Ta3NbV4O20 (Pm); r2SCAN; atomization energy per atom with SOC: 6.53 eV/atom
PbTiO3 (C2/c); r2SCAN; energy separation between the two highest valence bands: 0.00 eV
perovskite TlCrO3; r2SCAN+U; m_e* along b: 0.35 m_0; electron effective mass along the a axis: 0.38 m_0; conduction-band effective mass along c: 0.39 m_0
Mg3Ni2Ir3B (P-62m); r2SCAN; imaginary part of the interband dielectric function at 3 eV: 12; imaginary part of the interband dielectric function at 5 eV: 8.4